We ran rev-vdW-DF2 on the band of the antisymmetric C-H stretch of CH3 bonded to Hf (2 modes per cell) at the reacting site after the step O-H* + Hf(MeCp)2Me(OMe) → O-Hf(MeCp)2Me* + MeOH on α-cristobalite SiO₂(101) with a single-silanol density of 4.9 nm⁻² (computational cell 1.6 nm² in area) (remark: the product may have lower forms) and found that its bond length averaged over the stretching bonds is 1.105 Å.